First-principles data

Task: estimate the SCAN+rVV10 result for Lu3TeSe2H3 in R32.
Answer: hole effective mass mh* harmonically averaged over directions 0.182 mₑ and ΔE_mix vs. P-6m2 LuTeH and P-6m2 LuSeH 26.01 meV atom⁻¹

Task: estimate the MACE-MPA-0 (machine-learned potential) result for a neutral C vacancy in Sc3PtC in Imma (30-atom cell, from the pure elements).
Answer: formation energy 1.27 eV

Q: What does DFT-HSE06 give for nickel incorporated on the zinc sublattice (Ni_{Zn}) in ilmenite-type zinc metatitanate (12.5% Ni substitution)?
A: The unit-cell parameter a is 5.062 Å, the cell length c is 13.89 Å, the average distance from the impurity site to the 6 nearest atoms is 2.095 Å and the change in cell volume per atom is -0.343 %.

Q: What does DFT-PBEsol give for the (100) surface of Zn5S4Se in I-4m2 (7.7 Å film)?
A: The ionization potential is 5.87 eV.

Task: estimate the HSEsol result for a Cd2Sr3P4(010) slab in C2/m, no. 12 (film thickness 4.3 Å).
Answer: computed lowest direct bandgap 0.889 eV

Q: What does HSE12s give for a PtCoLa2Ge4(110) slab in Amm2, no. 38 (film thickness 4.6 Å)?
A: The computed band gap is 0.00 eV.

Q: What does DFT (LDA) give for neutral hydrogen at an interstitial site (H_{i}) in BiSnAg4 in F-43m, no. 216 (supercell of 24 atoms)?
A: The DOS within ~0.4 eV of EF is 0.318 states/eV per atom.

Task: estimate the DFT-HSE06 result for Bi2Ba4KRbO10 in C2/m, no. 12.
Answer: ΔE_mix vs. Immm KBa2BiO5 and Immm RbBa2BiO5 0.016 meV atom⁻¹

Task: estimate the PET-OMat-S (machine-learned potential) result for a VNb2HfN4(11-20) slab in P3m1, no. 156 (film thickness 4.4 Å).
Answer: surface formation energy 2.02 J m⁻²

Q: What does DFT (LDA) give for a TaTi(100) slab in P4/nmm, no. 129 (film thickness 11.4 Å)?
A: The electron work function is 3.84 eV.

Q: What does DFT-r2SCAN give for a Co6NbTa6(10-11) slab in R-3m, no. 166 (film thickness 8.4 Å)?
A: The DOS within ~0.2 eV of EF is 1.191 states/eV per atom.

Q: What does r²SCAN+D4 give for Ga substituting for Au (site 3 of 3) in Au5Ag in P-6m2 (5% Ga) (remark: doubtful: the k-mesh, or the interpolation on it, may be too coarse)?
A: The DOS within ~0.4 eV of EF is 0.315 states/eV per atom.